Computed values

At the HSE06 on r2SCAN geometries level, an In atom (bonded to 5 O; 3.62 Å from the defect) at interstitial H (charge -1; as a hydroxyl; nearest metals Zn at 2.4 Å, In at 2.7 Å, In at 2.8 Å, Zn at 2.9 Å and In at 2.9 Å) in amorphous InGaZnO4 of low density (4.75 g/cm³) (remark: such values missed their lab check, which had only other elements; a learned potential made the glass; metals trap two of the electrons, and in HSE06 such forms are almost never as stable as charge +1; includes a lasting rearrangement of the glass) shows a quadrupole coupling C_Q of ¹¹⁵In of -151 MHz.

According to LAK on r2SCAN geometries, an In atom (bonded to 6 O; to 5 O without the defect; 3.40 Å from the defect) at an O vacancy (charge +2; the missing O was bonded to 2 In and 1 Zn; nearest metals Zn at 2.0 Å, In at 2.3 Å, In at 2.6 Å, Ga at 3.2 Å and Zn at 3.3 Å) in amorphous In-Ga-Zn-O (In:Ga:Zn = 3:1:2) (remark: such values missed their lab check, which had only other elements; a learned potential made the glass) has a quadrupole coupling C_Q of ¹¹⁵In of 91 MHz.

According to r2SCAN with semicore states, an In atom (bonded to 6 O at 2.14 to 2.33 Å) in amorphous In-Ga-Zn oxide (In:Ga:Zn = 5:1:6) (defect-free, quenched sample 2) (remark: such values missed their lab check, which had only other elements; a learned potential made the glass; the sign means little, as η is near 1) has a quadrupole coupling C_Q of ¹¹⁵In of -170 MHz.

According to r2SCAN meta-GGA, an In atom (neighbours O at 2.11, 2.13, 2.16, 2.17 and 2.30 Å; H at 1.89 Å; nearest metal In at 3.16 Å; 1.89 Å from the defect) at interstitial H (charge -1; as H on metal; nearest metals In at 1.9 Å, In at 2.0 Å, In at 2.9 Å, In at 3.1 Å and In at 3.1 Å) in In2O3 in the amorphous phase (remark: such values missed their lab check, which had only other elements; a learned potential made the glass; usually not the lowest form at this charge) has a quadrupole coupling C_Q of ¹¹⁵In of -107 MHz and a field-gradient asymmetry η of 0.66.

At the r2SCAN meta-GGA level, an In atom (bonded to 5 O; 3.42 Å from the defect) at an O vacancy (charge +2; the missing O was bonded to 2 In and 1 Ga; nearest metals In at 2.2 Å, Ga at 2.9 Å, Zn at 3.2 Å, In at 3.4 Å and Ga at 3.8 Å) in amorphous In-Ga-Zn-O (In:Ga:Zn = 2:1:1) (remark: such values missed their lab check, which had only other elements; a learned potential made the glass) shows a quadrupole coupling C_Q of ¹¹⁵In of -385 MHz and a field-gradient asymmetry η of 0.85.

According to r2SCAN meta-GGA, an In atom (with a share of the trapped electrons; neighbours O at 2.17, 2.17, 2.37, 2.47 and 2.56 Å; nearest metal In at 2.79 Å; 3.9 Å from the defect) at an O vacancy holding one H (charge -1; as H on metal; the missing O was bonded to 1 In, 1 Ga and 1 Zn; nearest metals Ga at 1.9 Å, Zn at 1.9 Å, In at 2.2 Å, In at 3.5 Å and Ga at 3.5 Å) in amorphous In-Ga-Zn oxide (In:Ga:Zn = 2:1:2) (remark: such values missed their lab check, which had only other elements; a learned potential made the glass; it may ionize in a larger cell; metals trap two of the electrons, and in HSE06 such forms are almost never as stable as charge +1) has a quadrupole coupling C_Q of ¹¹⁵In of -339 MHz and a field-gradient asymmetry η of 0.61.

According to HSE06 on r2SCAN geometries, an In atom (bonded to 5 O at 2.05 to 2.28 Å) in amorphous In-Ga-Zn oxide (In:Ga:Zn = 2:3:1) (defect-free, quenched sample 2) (remark: such values missed their lab check, which had only other elements; a learned potential made the glass) has a quadrupole coupling C_Q of ¹¹⁵In of -217 MHz.

At the r2SCAN with semicore states level, an In atom (bonded to 6 O at 2.11 to 2.31 Å) in amorphous In-Ga-Zn-O (In:Ga:Zn = 10:1:1) (quenched structure 1, no defects) (remark: such values missed their lab check, which had only other elements; a learned potential made the glass; the sign means little, as η is near 1) shows a quadrupole coupling C_Q of ¹¹⁵In of -136 MHz.

According to r2SCAN meta-GGA, an In atom (bonded to 5 O; to 6 O without the defect; 2.46 Å from the defect) at an O vacancy (charge +2; the missing O was bonded to 2 In and 2 Zn; nearest metals Zn at 2.3 Å, In at 2.5 Å, Zn at 2.6 Å, In at 3.1 Å and In at 3.3 Å) in amorphous In-Ga-Zn-O (In:Ga:Zn = 4:2:3) (remark: such values missed their lab check, which had only other elements; a learned potential made the glass) has a quadrupole coupling C_Q of ¹¹⁵In of 322 MHz and a field-gradient asymmetry η of 0.32.

At the HSE06 on r2SCAN geometries level, an In atom (bonded to 6 O; 2.98 Å from the defect) at an O vacancy holding two H (charge +2; as one H on metal and a hydroxyl; the missing O was bonded to 1 In and 3 Zn; nearest metals Zn at 2.0 Å, Zn at 2.0 Å, In at 2.1 Å, Zn at 2.4 Å and Zn at 3.6 Å) in amorphous In-Ga-Zn-O (In:Ga:Zn = 1:1:2) (remark: such values missed their lab check, which had only other elements; a learned potential made the glass; the sign means little, as η is near 1) shows a quadrupole coupling C_Q of ¹¹⁵In of -173 MHz.

According to LAK on r2SCAN geometries, an In atom (bonded to 6 O; 2.71 Å from the defect) at an O vacancy holding two H (charge +2; as one H on metal and a hydroxyl; the missing O was bonded to 2 In and 2 Zn; nearest metals Zn at 1.9 Å, In at 2.0 Å, In at 2.3 Å, Zn at 3.0 Å and Zn at 3.5 Å) in amorphous indium zinc oxide with an atomic In:Zn ratio of 1:2 (remark: such values missed their lab check, which had only other elements; a learned potential made the glass) has a quadrupole coupling C_Q of ¹¹⁵In of 89 MHz.

At the HSE06 on r2SCAN geometries level, an In atom (with a share of the trapped electrons; neighbours O at 2.20, 2.22, 2.23, 2.41 and 2.61 Å; nearest metal Ga at 2.82 Å; 6.3 Å from the defect) at an O vacancy holding one H (charge -1; as H on metal; the missing O was bonded to 3 In and 1 Ga; nearest metals Ga at 2.0 Å, In at 2.3 Å, In at 2.3 Å, In at 2.8 Å and Zn at 3.5 Å) in amorphous In-Ga-Zn-O (In:Ga:Zn = 3:2:1) (remark: such values missed their lab check, which had only other elements; a learned potential made the glass; it may ionize in a larger cell; metals trap two of the electrons, and in HSE06 such forms are almost never as stable as charge +1; includes a lasting rearrangement of the glass) shows a quadrupole coupling C_Q of ¹¹⁵In of 243 MHz and a field-gradient asymmetry η of 0.83.

At the r2SCAN meta-GGA level, an In atom (bonded to 5 O; 3.67 Å from the defect) at an O vacancy (charge 0; the missing O was bonded to 2 In and 1 Zn; nearest metals In at 1.3 Å, In at 2.2 Å, Zn at 2.8 Å, Ga at 3.2 Å and In at 3.5 Å) in amorphous In-Ga-Zn oxide (In:Ga:Zn = 3:1:1) (remark: such values missed their lab check, which had only other elements; a learned potential made the glass; includes a lasting rearrangement of the glass) shows a quadrupole coupling C_Q of ¹¹⁵In of -272 MHz and a field-gradient asymmetry η of 0.32.

At the HSE06 on r2SCAN geometries level, an In atom (bonded to 5 O; to 6 O without the defect; 2.35 Å from the defect) at an O vacancy (charge +2; the missing O was bonded to 2 In and 2 Ga; nearest metals Ga at 2.0 Å, In at 2.4 Å, In at 3.0 Å, Ga at 3.1 Å and In at 3.3 Å) in amorphous In-Ga oxide (In:Ga = 1:5) (remark: such values missed their lab check, which had only other elements; a learned potential made the glass; includes a lasting rearrangement of the glass) shows a quadrupole coupling C_Q of ¹¹⁵In of 171 MHz.

At the LAK on r2SCAN geometries level, an In atom (bonded to 5 O; 4.00 Å from the defect) at an O vacancy holding one H (charge +1; as H on metal; the missing O was bonded to 3 Ga; nearest metals Ga at 1.8 Å, Ga at 2.0 Å, Ga at 2.1 Å, Ga at 2.8 Å and Ga at 3.4 Å) in amorphous In-Ga-Zn-O (In:Ga:Zn = 1:4:1) (remark: such values missed their lab check, which had only other elements; a learned potential made the glass) shows a quadrupole coupling C_Q of ¹¹⁵In of -275 MHz.

At the r2SCAN meta-GGA level, an In atom (bonded to 5 O and 1 H; to 5 O without the defect; 1.97 Å from the defect) at interstitial H (charge -1; as H on metal; nearest metals In at 1.9 Å, In at 2.0 Å, Ga at 3.0 Å, In at 3.1 Å and In at 3.4 Å) in amorphous indium gallium oxide with an atomic In:Ga ratio of 3:1 (remark: such values missed their lab check, which had only other elements; a learned potential made the glass; usually not the lowest form at this charge; includes a lasting rearrangement of the glass) shows a quadrupole coupling C_Q of ¹¹⁵In of 361 MHz and a field-gradient asymmetry η of 0.72.

At the r2SCAN with semicore states level, an In atom (bonded to 6 O at 2.07 to 2.38 Å) in amorphous In-Ga-Zn-O (In:Ga:Zn = 2:2:1) (quenched structure 4, no defects) (remark: such values missed their lab check, which had only other elements; a learned potential made the glass) shows a quadrupole coupling C_Q of ¹¹⁵In of 308 MHz.

At the r2SCAN meta-GGA level, an In atom (bonded to 4 O; 3.49 Å from the defect) at an O vacancy holding one H (charge +1; as H on metal; the missing O was bonded to 1 In and 2 Ga; nearest metals Ga at 1.8 Å, In at 2.3 Å, Ga at 2.7 Å, In at 3.6 Å and In at 3.6 Å) in amorphous In-Ga-Zn-O (In:Ga:Zn = 4:1:1) (remark: such values missed their lab check, which had only other elements; a learned potential made the glass) shows a quadrupole coupling C_Q of ¹¹⁵In of 161 MHz and a field-gradient asymmetry η of 0.19.

According to LAK on r2SCAN geometries, an In atom (bonded to 5 O; 3.69 Å from the defect) at an O vacancy (charge 0; the missing O was bonded to 3 In and 1 Zn; nearest metals In at 1.8 Å, Zn at 2.4 Å, In at 2.6 Å, In at 2.7 Å and In at 3.0 Å) in amorphous In-Zn oxide (In:Zn = 5:1) (remark: such values missed their lab check, which had only other elements; a learned potential made the glass; it may ionize in a larger cell) has a quadrupole coupling C_Q of ¹¹⁵In of 150 MHz.

According to LAK on r2SCAN geometries, an In atom (bonded to 4 O; to 5 O without the defect; 2.53 Å from the defect) at an O vacancy holding two H (charge +2; as one H on metal and a hydroxyl; the missing O was bonded to 1 In and 3 Zn; nearest metals Zn at 1.7 Å, Zn at 2.2 Å, Zn at 2.2 Å, In at 2.5 Å and Zn at 3.0 Å) in amorphous In-Ga-Zn-O (In:Ga:Zn = 2:1:3) (remark: such values missed their lab check, which had only other elements; a learned potential made the glass) has a quadrupole coupling C_Q of ¹¹⁵In of 430 MHz.

At the r2SCAN meta-GGA level, an In atom (bonded to 5 O at 2.05 to 2.32 Å) in amorphous In-Ga-Zn oxide (In:Ga:Zn = 1:3:2) (defect-free, quenched sample 7) (remark: such values missed their lab check, which had only other elements; a learned potential made the glass) shows a quadrupole coupling C_Q of ¹¹⁵In of -349 MHz and a field-gradient asymmetry η of 0.34.

At the r2SCAN meta-GGA level, an In atom (with a share of the trapped electrons; neighbours O at 2.11, 2.26 and 2.28 Å; nearest metal In at 3.06 Å; 1.67 Å from the defect) at an O vacancy (charge 0; the missing O was bonded to 4 In; nearest metals In at 1.7 Å, In at 2.2 Å, In at 2.3 Å, In at 2.6 Å and Zn at 3.1 Å) in amorphous In-Zn oxide (In:Zn = 1:1) (remark: such values missed their lab check, which had only other elements; a learned potential made the glass; includes a lasting rearrangement of the glass) shows a quadrupole coupling C_Q of ¹¹⁵In of 268 MHz and a field-gradient asymmetry η of 0.46.

At the r2SCAN with semicore states level, an In atom (bonded to 5 O at 2.08 to 2.31 Å) in amorphous indium gallium oxide with an atomic In:Ga ratio of 1:1 (quenched structure 2, no defects) (remark: such values missed their lab check, which had only other elements; a learned potential made the glass) shows a quadrupole coupling C_Q of ¹¹⁵In of -165 MHz.